Computed values

Q: What does ωB97M-V//ωB97X-D3(BJ) give for the reactant complex of the gas-phase ligand exchange Ti(N(CH3)2)2Cl2 + BH3 → TiH(N(CH3)2)Cl2 + BH2N(CH3)2 (singlet spin state) (remark: not checked against measurements)?
A: The relative enthalpy ΔH at 298 K (isolated reactants taken as zero) is -56.9 kJ mol⁻¹.

Task: estimate the r²SCAN-D4//ωB97X-D3(BJ) result for the reactant complex of the gas-phase reaction Mo(cyclo[CH2CHCHCHCHCHCH])(CO)2 + Si(OH)(OSiH3)3 → MoH(OSi(OSiH3)3)(cyclo[CH2CHCHCHCHCHCH])(CO)2 (singlet; second reactant: a molecular model of a lone silanol; surface modeled: silica) (remark: not checked against measurements).
Answer: relative enthalpy ΔH at 298 K (isolated reactants taken as zero) -132.1 kJ mol⁻¹

Task: estimate the PW6B95-D3(BJ)//ωB97X-D3(BJ) result for the gas-phase RhH2Cl + BH3 ligand-exchange product complex before dissociation into RhH3 and BH2Cl (singlet spin state) (remark: not checked against measurements).
Answer: relative enthalpy ΔH at 298 K (isolated reactants taken as zero) -183.8 kJ mol⁻¹

Q: What does ωB97M-V//ωB97X-D3(BJ) give for the product complex of the gas-phase ligand exchange W(CH3)2F4 + Al(CH3)3 → W(CH3)3F3 + Al(CH3)2F (singlet) (remark: not checked against measurements)?
A: The relative enthalpy ΔH at 298 K (isolated reactants taken as zero) is -175.4 kJ mol⁻¹.

Q: What does ωB97M-V//ωB97X-D3(BJ) give for the gas-phase InF3 + SiH2Cl2 ligand-exchange product complex before dissociation into InHF2 and SiHCl2F (singlet spin state) (remark: not checked against measurements)?
A: The relative enthalpy ΔH at 298 K (isolated reactants taken as zero) is -173.7 kJ mol⁻¹.

Task: estimate the PW6B95-D3(BJ)//ωB97X-D3(BJ) result for the gas-phase complex formed between MoBr4 and CH3CH(CH3)OH before protolysis releases HBr and leaves Mo(CH3CH(CH3)O)Br3 (multiplicity = 3) (remark: not checked against measurements).
Answer: relative enthalpy ΔH at 298 K (isolated reactants taken as zero) -72.4 kJ mol⁻¹

Task: estimate the r²SCAN-D4//ωB97X-D3(BJ) result for an intermediate of the gas-phase ligand exchange MoCp2Cl2 + Al(CH3)3 → Mo(CH3)Cp2Cl + Al(CH3)2Cl (singlet, whose only reacting bonds are the old Al-C and the new Al-Cl, off the path) (remark: not checked against measurements; spin-contaminated).
Answer: relative enthalpy ΔH at 298 K (isolated reactants taken as zero) 2.4 kJ mol⁻¹

Task: estimate the PBE0-D3(BJ)//ωB97X-D3(BJ) result for an intermediate of the gas-phase ligand exchange Zr(CH3)2Cl2 + Al(CH3)3 → Zr(CH3)3Cl + Al(CH3)2Cl (singlet, with both the old and the new bonds) (remark: not checked against measurements).
Answer: relative enthalpy ΔH at 298 K (isolated reactants taken as zero) -56.2 kJ mol⁻¹

Task: estimate the r²SCAN-D4//ωB97X-D3(BJ) result for the product-complex minimum on the gas-phase potential energy surface for the protolysis Hf(CH3O)4 + HBr → Hf(CH3O)3Br + CH3OH (singlet spin state) (remark: not checked against measurements).
Answer: relative enthalpy ΔH at 298 K (isolated reactants taken as zero) -99.7 kJ mol⁻¹

Q: What does PW6B95-D3(BJ)//ωB97X-D3(BJ) give for the reactant complex of the gas-phase ligand exchange ScCp2Cl + Al(CH3)3 → Sc(CH3)Cp2 + Al(CH3)2Cl (singlet spin state) (remark: not checked against measurements)?
A: The relative enthalpy ΔH at 298 K (isolated reactants taken as zero) is -38.4 kJ mol⁻¹.

Task: estimate the r²SCAN-D4//ωB97X-D3(BJ) result for the reactant complex of the gas-phase protolysis TaH3Cp2 + CH3C(O)OH → TaH2(CH3C(O)O)Cp2 + H2 (singlet spin state) (remark: not checked against measurements).
Answer: relative enthalpy ΔH at 298 K (isolated reactants taken as zero) -38.4 kJ mol⁻¹

Q: What does PBE0-D3(BJ)//ωB97X-D3(BJ) give for the product complex of the gas-phase silylation WOF4 + Si2Cl6 → WO(SiCl3)F3 + SiCl3F (singlet) (remark: not checked against measurements)?
A: The relative enthalpy ΔH at 298 K (isolated reactants taken as zero) is -22.6 kJ mol⁻¹.